Computed values

| Formula | Space group | Case | Theory | Remark | Result |
|---|---|---|---|---|---|
| Mo4S5Se3 | P3m1, #156 | -2.4% (0001) biaxial strain | SCAN | - | harmonic average of the effective mass of holes over crystal directions 1.230 mₑ |
| LaYAl2O6 | Imm2, #44 | - | AM05 | doubtful | harmonic average of the effective mass of holes over crystal directions 1.017 mₑ |
| CSiO4 | F-43m, #216 | - | DFT (PBE) | doubtful | harmonic average of the effective mass of holes over crystal directions 1.458 mₑ |
| Li2Sr6SbAsO12 | R-3, #148 | +1.6% (11-20) biaxial strain | DFT (PBEsol) | doubtful | harmonic average of the effective mass of holes over crystal directions 2.145 mₑ |
| HfZrTiO6 | P3m1, #156 | - | DFT (PBE) | - | harmonic average of the effective mass of holes over crystal directions 0.718 mₑ |
| Mo2S3Se | - | isolated sheet | GLLB-SC | - | harmonic average of the effective mass of holes over crystal directions 0.582 mₑ |
| In4AlP5 | R3m, #160 | - | DFT (r2SCAN) | - | harmonic average of the effective mass of holes over crystal directions 0.223 mₑ |
| Cs2PbCdBr6 | P4/mmm, #123 | - | DFT (PBEsol) | - | harmonic average of the effective mass of holes over crystal directions 0.193 mₑ |
| w-aluminum nitride | - | +1% (10-10) biaxial strain | MS2 | - | harmonic average of the effective mass of holes over crystal directions 0.642 mₑ |
| SrSnTi2O6 | P4/mmm, #123 | - | DFT (PBE) | doubtful | harmonic average of the effective mass of holes over crystal directions 0.842 mₑ |
| chalcopyrite BeSiN2 | I-42d | -0.8% uniaxial strain along [001] | mBJ | - | harmonic average of the effective mass of holes over crystal directions 0.885 mₑ |
| CuGaSSe | Cc, #9 | at 4 GPa | DFT (PBE) | - | harmonic average of the effective mass of holes over crystal directions 0.279 mₑ |
| Pb3SnTi2O9 | Cm, #8 | under uniaxial strain of -0.5% in the [010] direction | r2SCAN+SOC | doubtful: the cell isn't fully relaxed | harmonic average of the effective mass of holes over crystal directions 0.658 mₑ; E(ε) − E(0) 0.110 meV per atom; applied uniaxial stress (σ > 0 for tension) -0.664 GPa |
| Mg2Zn4S3Se3 | P3m1, #156 | - | DFT (r2SCAN) | - | harmonic average of the effective mass of holes over crystal directions 0.473 mₑ |
| HfZr2TiO8 | Pm | +3.6% uniaxial strain along [100] | DFT (PBEsol) | - | harmonic average of the effective mass of holes over crystal directions 2.609 mₑ; E(ε) − E(0) 4.816 meV per atom; applied uniaxial stress (σ > 0 for tension) 2.304 GPa |
| HfGeO4 | C2/m | - | DFT (PBEsol) | doubtful | harmonic average of the effective mass of holes over crystal directions 2.303 mₑ |
| In3GaSe3S | P3m1, #156 | +1% (0001) biaxial strain | DFT-LDA | doubtful: the gap is so narrow that the bands may be inverted | harmonic average of the effective mass of holes over crystal directions 0.084 mₑ |
| SnSi2O6 | C2, #5 | +0.8% (001) biaxial strain | DFT (PBEsol) | doubtful | harmonic average of the effective mass of holes over crystal directions 2.992 mₑ |
| CaH12O6Br2 | P321 | +1% uniaxial strain along [0001], other dimensions held | LAK | doubtful | harmonic average of the effective mass of holes over crystal directions 1.382 mₑ |
| paraelectric LiNbO3 | R-3c | +3% uniaxial strain along [1-100] | DFT (PBEsol) | doubtful | harmonic average of the effective mass of holes over crystal directions 1.911 mₑ |
| Sr2MgPb2O7 | P-421m | - | DFT (PBEsol) | doubtful | harmonic average of the effective mass of holes over crystal directions 1.176 mₑ |
| lanthanum dititanate pyrochlore | - | - | DFT (r2SCAN) | - | harmonic average of the effective mass of holes over crystal directions 0.677 mₑ |
| Sc2Al3In3O12 | R3, #146 | - | RPBE | - | harmonic average of the effective mass of holes over crystal directions 3.528 mₑ |
| NaLiLa2Sn4O12 | Pm | - | PBEsol+U | - | harmonic average of the effective mass of holes over crystal directions 2.646 mₑ |